{"compound": "monoclinic zirconium(IV) oxide", "space_group": "P21/c", "system": "native Zr interstitial (Zr_i), defect charge of 0", "method": "DFT-r2SCAN", "Bader charge of Zr (one atom 2.6 Å from the defect's centre) [e]": 2.29, "Bader charge of Zr (one atom 2.8 Å from the defect's centre) [e]": 2.32, "Bader charge of Zr (mean over 2 atoms 2.9 Å from the defect's centre) [e]": 2.51, "Bader charge of Zr (one atom 3.0 Å from the defect's centre) [e]": 2.53, "Bader charge of O (one atom 3.2 Å from the defect's centre) [e]": -1.37, "Bader charge of Zr (mean over 2 atoms 3.3 Å from the defect's centre) [e]": 2.62}